Computed values

At the r2SCAN level, the (1 0 0) surface plane of Ba-In-Sn compound Ba3In4Sn4 (Immm, orthorhombic) (terminated by Ba3In4Sn4 over Ba3In4Sn4) shows a vertical relaxation of surface indium (negative towards the centre of the slab) of 0.09 Å and a vertical relaxation of surface tin (negative towards the centre of the slab) of -0.26 Å. According to r2SCAN, the (0 1 0) surface plane of Sc3Co2Si4 (scandium cobalt silicide) (C2/m, monoclinic) (terminated by Sc3Co2Si4 over Sc3Co2Si4) has a vertical relaxation of surface cobalt (negative towards the centre of the slab) of -0.13 Å and a vertical relaxation of surface silicon (negative towards the centre of the slab) of 0.08 Å. At the r2SCAN level, the (1 0 0) surface plane of Mg-Ag-Ga compound MgAg2Ga (Fm-3m, cubic) (terminated by half a plane of Ag over MgGa) shows a vertical relaxation of surface silver (negative towards the centre of the slab) of -0.32 Å. According to r2SCAN+rVV10, the (013) surface of DySBr (Pmmn) (ending in Br over half a plane of S, Dy and Br) has a vertical relaxation of surface bromine (negative towards the centre of the slab) of -0.07 Å. At the r2SCAN level, the (1 0 6) surface plane of Ti-Pd-Zn compound Ti8PdZn3 (P4/mmm, tetragonal) (terminated by Ti8PdZn3 over Ti8PdZn3) shows a vertical relaxation of surface zinc (negative towards the centre of the slab) of 0.00 Å and a vertical relaxation of surface palladium (negative towards the centre of the slab) of -0.20 Å. At the r2SCAN level, the (10-11) surface plane of Mg-In compound Mg3In (P6_3/mmc, hexagonal) (terminated by MgIn over 2 Mg) shows a vertical relaxation of surface indium (negative towards the centre of the slab) of -0.11 Å and a vertical relaxation of surface magnesium (negative towards the centre of the slab) of 0.01 Å. According to r2SCAN, the spinel MgGa2O4 (1 1 0) surface (terminated by half a plane of O over half a plane of Ga, half a plane of O and MgGaO2) has a vertical relaxation of surface oxygen (negative towards the centre of the slab) of 0.01 Å. At the r2SCAN level, the (10-10) surface plane of Sc3ZnAl3Ge2 (scandium zinc aluminum germanide) (P-62m, hexagonal) (terminated by Sc over Ge) shows a vertical relaxation of surface scandium (negative towards the centre of the slab) of -0.12 Å. At the r2SCAN level, the (001) surface of ThAu2Si2 (I4/mmm) (ending in half a plane of Au over Si) shows a vertical relaxation of surface gold (negative towards the centre of the slab) of -0.51 Å. At the r2SCAN level, the (101) surface of Pr2Be2GeO7 (P-421m) (ending in Pr over 2 O) shows a vertical relaxation of surface praseodymium (negative towards the centre of the slab) of -0.17 Å. At the r2SCAN+rVV10 level, the (10-11) surface plane of BaCa2Te3 (barium calcium telluride) (P-3m1, trigonal) (terminated by half a plane of Te over Ca, Te and Ba) shows a vertical relaxation of surface tellurium (negative towards the centre of the slab) of -0.07 Å. According to r2SCAN, the (2 0 -1) surface plane of Ba3Ga4Si2 (barium gallium silicide) (C2/m, monoclinic) (terminated by Ga over Ba) has a vertical relaxation of surface gallium (negative towards the centre of the slab) of -0.05 Å. At the r2SCAN level, the (3 1 -2) surface plane of Mo-Al compound Mo3Al8 (C2/m, monoclinic) (terminated by Mo3Al8 over Mo3Al8) shows a vertical relaxation of surface molybdenum (negative towards the centre of the slab) of -0.14 Å. At the r2SCAN level, the rock salt SrO (2 1 0) surface (terminated by half a plane of SrO over SrO) shows a vertical relaxation of surface strontium (negative towards the centre of the slab) of -0.04 Å and a vertical relaxation of surface oxygen (negative towards the centre of the slab) of -0.13 Å. At the r2SCAN level, the (10-11) surface plane of Ca-Ni-Al compound CaNiAl9 (P6_3/mmc, hexagonal) (terminated by Al over Al and 4 Al) shows a vertical relaxation of surface aluminum (negative towards the centre of the slab) of -0.07 Å. At the r2SCAN level, the (1 1 2) surface plane of HfRh4Zn2Si (hafnium rhodium zinc silicide) (P4/mmm, tetragonal) (terminated by 2 Rh over HfZn2Si) shows a vertical relaxation of surface rhodium (negative towards the centre of the slab) of -0.10 Å.